Simulation summary

inverse perovskite PbCa3O was studied in DFT-PBE (remark: doubtful), where its G_VRH equals 39.69 GPa, its Young's modulus E in the Hill approximation equals 94.11 GPa, its c11 equals 89.65 GPa, its c12 equals 30.02 GPa, its c44 equals 48.06 GPa and its ν (Hill average) equals 0.186.
Within SevenNet-0+D3(BJ) (machine-learned potential), HgCd2F6 (C2/c) is found to have a G_VRH of 14.58 GPa, a Young's modulus E in the Hill approximation of 41.37 GPa, a frequency of the highest optical mode at Γ in the computed cell of 350.5 1/cm, a total energy with respect to the Immm-ordered phase of 0.020 meV atom⁻¹, a ν (Hill average) of 0.419 and a longitudinal wave velocity of the polycrystalline aggregate of 3.809 km s⁻¹.